Computed values

compound	case	theory	remark	result
anatase titania	Hᵢ-F_{O}, charge +2, atom: F with 3 Ti at 2.07 to 2.22 Å and 2 O at 2.48 Å, part of the defect	r2SCAN ΔSCF	such values missed their lab check, which had only other elements	F 1s core-level binding energy shift relative to substitutional F on the O site in charge state +1 0.02 eV; F 1s BE shift due to initial-state effects, relative to the F-on-O defect at q = +1 0.03 eV; final-state contribution to the F 1s core-level shift relative to F on the O site in charge state +1 -0.01 eV
bare α-Al2O3(0001)	F atom (bonded to C, and to Al of the surface) of intact adsorbed CHF3, coverage 0.73 per nm²	HSE06 ΔSCF on r2SCAN+rVV10 geometries	not checked against measurements	F 1s CLS vs. C-bonded F in gas-phase CHF₃ -0.45 eV
AlN(0001) with NH₂ (θ = 3/4) and NH₃ (θ = 1/4) coadsorbed on separate top-layer Al atoms	F atom (in C4HF5; bonded to C; F-C 1.39 Å; one of 3 alike) of reacted hexafluorobutadiene (split into C4HF5 (with H from the slab, on N) and F (with no bond to the surface)), surface coverage 1.00 nm⁻²	HSE06 ΔSCF on r2SCAN+rVV10 geometries	not checked against measurements; the slab has an unscreened polarization field; other products may be lower	F 1s binding energy shift vs. C-bonded F in gaseous C₄F₆ (F–C bond length 1.31 Å) -4.68 eV
dried amorphous SiO2, with strained, exposed Si and 1.4 free OH per nm²	F atom (in ClF; bonded to Cl) of reacted ClF3 (split into ClFO (with O from the slab, with no bond to the surface) and 2 × F (on Si)), coverage 0.69 per nm²	r2SCAN ΔSCF on r2SCAN+rVV10 geometries	not checked against measurements; one small patch, and a learned potential made the glass; the surface is metastable, as it has a lower form; other products may be lower; less sure, as electrons probably drifted into a level that the hole pulls down	F 1s CLS w.r.t. site-averaged Cl-bound F in ClF₃(g) -0.53 eV; final-state (screening) part of the F 1s shift (relative to F bonded to Cl in gaseous ClF3, the mean over its unlike such atoms) -1.06 eV
adsorbate-free Mo (110) facet	F atom (bonded to C, and to Mo of the surface; F-C 1.54 Å, F-surface Mo 2.28 Å) of intact adsorbed hexafluorobutadiene, surface coverage 0.89 nm⁻²	PBEsol ΔSCF on r2SCAN+rVV10 geometries	not checked against measurements; at best metastable, as a reacted form is lower	core-level shift (CLS) of F 1s, after addition of the surface's pre-adsorption work function, with respect to F bonded to C and 1.35 Å from its heavy neighbour in the free C₄F₆ molecule -4.09 eV
clean (110)-oriented RuAl surface	F atom (bonded to C; one of 6 alike) of intact adsorbed hexafluoroacetylacetone (enol), surface coverage 1.00 nm⁻²	PBEsol ΔSCF on r2SCAN+rVV10 geometries	not checked against measurements	core-level F 1s binding-energy shift (relative to F bonded to C in gaseous Hhfac, 1.32 Å from its heavy neighbour, after adding the adsorbate-free surface's work function) -2.16 eV
amorphous HfO2 with 6.7 OH per nm²	F atom (bonded to Hf, and to Hf of the surface; one of 3 alike) of intact adsorbed HfF4, coverage 0.84 per nm²	r2SCAN ΔSCF on r2SCAN+rVV10 geometries	not checked against measurements; one small patch, and a learned potential made the glass	F 1s CLS vs. Hf-bonded F in gas-phase HfF₄ -3.24 eV; initial-state F 1s chemical shift referenced to Hf-bonded F in the free HfF₄ molecule -1.62 eV; final-state component ΔE_final of the F 1s shift from F bonded to Hf in HfF₄ gas -1.62 eV
bare W(110)	F atom (in F4Mo; bonded to Mo) of reacted MoF6 (split into F4Mo (on W) and 2 × F (on W)), coverage 0.88 per nm²	PBEsol ΔSCF on r2SCAN+rVV10 geometries	not checked against measurements; other products may be lower	F 1s binding energy plus the adsorbate-free surface's work function minus the 1s binding energy of F bonded to Mo in gaseous MoF₆ -4.40 eV
clean (100) facet of the cubic polymorph of TaN (distorted structure)	F atom (in C4F2; bonded to C; one of 2 alike) of reacted hexafluorobutadiene (split into C4F2 (on N and Ta) and 4 × F (on Ta)), surface coverage 0.65 nm⁻²	r2SCAN ΔSCF on r2SCAN+rVV10 geometries	not checked against measurements; the thin slab distorts; the surface is metastable, as it has a lower form; the slab is probably too thin, so it may be 0.4 eV off; other products may be lower	core-level shift (CLS) of F 1s, after addition of the surface's pre-adsorption work function, with respect to F bonded to C and 1.35 Å from its heavy neighbour in the free C₄F₆ molecule -3.96 eV; initial-state part of the F 1s shift (relative to F bonded to C in gaseous C4F6, 1.35 Å from its heavy neighbour, after adding the adsorbate-free surface's work function) -1.30 eV; final-state (screening) part of the F 1s shift (relative to F bonded to C in gaseous C4F6, 1.35 Å from its heavy neighbour, after adding the adsorbate-free surface's work function) -2.66 eV
p(2×2)-O/Ir(111) (0.25 ML, fcc hollow)	F atom (bonded to B; one of 2 alike) of intact adsorbed BF3, surface coverage 0.98 nm⁻²	r2SCAN ΔSCF on r2SCAN+rVV10 geometries	not checked against measurements; a bond of the surface opens	F 1s binding energy plus the adsorbate-free surface's work function minus the 1s binding energy of F bonded to B in gaseous BF₃ -4.49 eV; F 1s binding-energy shift excluding final-state relaxation, relative to F bound to B in gaseous BF₃ and aligned to the vacuum level by adding the adsorbate-free work function -2.09 eV; final-state relaxation contribution to the F 1s chemical shift from fluorine bonded to boron in the free BF₃ molecule, vacuum-referenced by adding the adsorbate-free surface's work function -2.40 eV
clean C54-TiSi₂(001)	F atom (bonded to Ti of the surface) of reacted octafluorocyclobutane (split into F (on Ti), C4F5 (on Ti) and 2 × F (on Si and Ti)), surface coverage 0.64 nm⁻²	r2SCAN ΔSCF on r2SCAN+rVV10 geometries	not checked against measurements; the thin slab distorts; the surface is metastable, as it has a lower form; other products may be lower	F 1s binding energy plus the adsorbate-free surface's work function minus the 1s binding energy of F bonded to C in gaseous C₄F₈ -7.39 eV; F 1s binding-energy shift excluding final-state relaxation, relative to F bound to C in gaseous C₄F₈ and aligned to the vacuum level by adding the adsorbate-free work function -3.62 eV; final-state relaxation contribution to the F 1s chemical shift from fluorine bonded to carbon in the free C₄F₈ molecule, vacuum-referenced by adding the adsorbate-free surface's work function -3.77 eV
Ru(0001), with a quarter layer of O in hcp hollows (2×2)	F atom (in C4F5; bonded to C; F-C 1.31 Å) of reacted hexafluorobutadiene (split into F (on Ru) and C4F5 (on O and Ru)), coverage 0.99 per nm²	r2SCAN ΔSCF on r2SCAN+rVV10 geometries	not checked against measurements; other products may be lower	core-level shift (CLS) of F 1s, after addition of the surface's pre-adsorption work function, with respect to F bonded to C and 1.31 Å from its heavy neighbour in the free C₄F₆ molecule -2.88 eV; initial-state part of the F 1s shift (relative to F bonded to C in gaseous C4F6, 1.31 Å from its heavy neighbour, after adding the adsorbate-free surface's work function) -0.40 eV; final-state (screening) part of the F 1s shift (relative to F bonded to C in gaseous C4F6, 1.31 Å from its heavy neighbour, after adding the adsorbate-free surface's work function) -2.48 eV